Simulation summary

formula & symmetry & system & method & remark & result \\
\hline
AuAlS2 & P2/c & (110) facet, film 9.4 angstroms in thickness & r2SCAN+D4 & - & EA 4.79 eV \\
VNbO4 & C2/c & (110) facet, film 8.8 angstroms in thickness & SevenNet-0 (machine-learned potential) & - & E_surf 1.00 J/m2 \\
Y2ZnIn & P4/mmm & (110) facet, film 7.6 angstroms in thickness & r²SCAN & - & average nearest-neighbor distance 3.102 Å; separation of the film's two opposite outermost atomic planes 5.243 Å; smallest interatomic separation 3.020 Å \\
ZnSi2O5 & Cmcm & (001) surface, 14.6 Å film & GGA-PBEsol & - & ionization potential (IP) 7.38 eV \\
PbCdSnTe3 & Imm2 & (100) surface, 4.4 Å film & DFT-LDA & - & EA 3.87 eV \\
LiCaSb & Pnma & magnesium atom occupying a lithium lattice site, 1 out of 8 & r²SCAN & - & substitution energy E_sub 1.35 eV \\
MgPb4Se5 & C2/m & (010) facet, film 8.4 angstroms in thickness & HSE & - & E_surf 0.24 J/m2 \\
NaLaSe2 & R-3m & neutral lanthanum vacancy, simulation box of 52 atoms & r²SCAN & - & net spin magnetic moment per cell 3 Bohr magnetons; largest local magnetic moment (spin contribution) 0.358 Bohr magnetons \\
La2Pd4AgSb3 & P-4m2 & neutral antimony vacancy (5-fold site), simulation box of 30 atoms & r²SCAN & - & electronic density of states near the Fermi level (within about 0.4 eV) 0.442 states/eV per atom \\
LaScNiP2 & P6_3mc & - & PBEsol+DMFT & - & largest long-lived d-shell local moment in the paramagnetic state 0.015 Bohr magnetons; maximum short-time (τ = 0) d-shell moment 1.001 Bohr magnetons; effective mass enhancement 1.116 \\
Ca2LaSe3 & P-3m1 & sulfur atom occupying a selenium lattice site (next to 3 Ca and 3 La), 1 out of 12 & mBEEF & - & electronic density of states near the Fermi level (within about 0.4 eV) 0.323 states/eV per atom \\
Y2RhGa6 & P-3 & neutral rhodium antisite on the yttrium site, simulation box of 27 atoms & r²SCAN & - & electronic density of states near the Fermi level (within about 0.4 eV) 0.437 states/eV per atom \\
Ni7GeSb2P2 & I4/mmm & As substituting for Ge, 1 in 4 & r²SCAN & - & unit-cell parameter a 3.574 Å; c-axis length 27.19 Å; mean distance between the dopant and its 12 nearest neighbours 2.527 Å; change in average atomic volume 0.143 % \\
Ba2AuN2 & C2/c & (010) facet, film 4.3 angstroms in thickness & r2SCAN+D4 & - & E_surf 0.62 J/m2 \\
Ti2TaMn & P4/mmm & molybdenum atom occupying a titanium lattice site, 1 out of 16 & HSE & - & electronic density of states near the Fermi level (within about 0.4 eV) 0.569 states/eV per atom \\
La2PtAl3 & R-3m & tin atom occupying an aluminum lattice site, 1 out of 12 & GGA-PBEsol & - & substitution energy E_sub -0.15 eV \\
SnSiO3 & R-3 & - & r²SCAN & - & calculated largest energy gap near the Fermi level 2.547 eV; calculated occupied-unoccupied gap 2.547 eV \\
FeRhS4 & P2_1/c & - & SevenNet-0 (machine-learned potential) & - & G_H 43.49 GPa; Young's modulus E in the Hill approximation 117.1 GPa; isotropic Poisson ratio (VRH) 0.346; speed of sound (longitudinal, polycrystalline) 5.814 km/s; transverse wave speed c_T in a polycrystalline solid 2.823 km/s; Debye temperature from elastic constants 386.8 K \\
Mn2IrAl & F-43m & neutral manganese vacancy (next to 4 Ir and 4 Mn), simulation box of 32 atoms & r²SCAN & doubtful: a reported test of magnetic order or of stability may not show what is said of it & average outward displacement of the defect's nearest neighbors -0.281 Å; maximum host-atom displacement Δr_max 0.598 Å \\
VPt3Se5Te3 & P3m1 & indium atom occupying a platinum lattice site (site 3 of 3), 1 out of 9 & r²SCAN & - & electronic density of states near the Fermi level (within about 0.4 eV) 0.416 states/eV per atom; DOS spin polarization near E_F 37.71 %; net spin magnetic moment per cell 4.549 Bohr magnetons; largest local magnetic moment (spin contribution) 1.901 Bohr magnetons \\
La2PdCu & Amm2 & (010) facet, film 3.9 angstroms in thickness & r²SCAN & - & work function φ 2.53 eV \\
NbCu2 & P6/mmm & - & r2SCAN+D3(BJ)-ATM & - & formation enthalpy -0.01 eV/atom \\
BaInP & P4/nmm & (110) facet, film 9.6 angstroms in thickness & HSEsol+SOC & doubtful: it includes the strain energy of another functional's geometry & E_surf 0.32 J/m2 \\
UCuSb2 & P4/nmm & - & r²SCAN & - & electronic density of states near the Fermi level (within about 0.2 eV) 0.876 states/eV per atom; DOS spin polarization near E_F 81.81 %; largest local magnetic moment (spin contribution) 2.461 Bohr magnetons \\
In6GaNAs6 & Cm & neutral indium vacancy (site 5 of 6), simulation box of 42 atoms & GGA-PBEsol & doubtful & net spin magnetic moment per cell 0.483 Bohr magnetons; largest local magnetic moment (spin contribution) 0.061 Bohr magnetons \\
ScPtAgIn & F-43m & (110) facet, film 7.0 angstroms in thickness & r2SCAN+SOC & doubtful: it includes the strain energy of another functional's geometry & E_surf 1.13 J/m2 \\
B5As3Sb2 & C2 & (100) facet, film 3.9 angstroms in thickness & r²SCAN & - & E_surf 1.53 J/m2 \\
NbVCo2Ge2 & Pm & neutral vanadium antisite on the niobium site (site 4 of 4), simulation box of 48 atoms & HSE & - & calculated largest energy gap near the Fermi level 1.515 eV; calculated occupied-unoccupied gap 1.515 eV \\
Mg5Bi & R32 & (10-10) surface, 8.0 Å film & HSE & - & calculated electronic band gap 0.00 eV \\
Pt7Au2 & P-31m & (0001) surface, 20.6 Å film & vdW-DF-C09 & doubtful: it includes the strain energy of another functional's geometry & E_surf 2.25 J/m2 \\
CaScZnGa & - & thin (110)-oriented layer, film thickness ~7 Å & GGA-PBEsol & - & unit-cell parameter a 4.873 Å; length of lattice vector b 6.891 Å; average nearest-neighbor distance 2.897 Å; out-of-plane distance between the outermost atoms 5.585 Å \\
Pt3S2Se2Te2 & C2/m & - & BEEF-vdW & - & calculated electronic band gap 0.00 eV \\